Calculated properties

layered hexagonal (held flat) Al0.67Sc0.33N with La on 8.33% of the cation sites, clamped to the wurtzite phase's (0001) plane at +1% biaxial strain, one quasi-random Al28Sc16La4N48 cell by r²SCAN+rVV10 → average effective coordination number of N 3.5, mean bond length at N sites 1.944 angstrom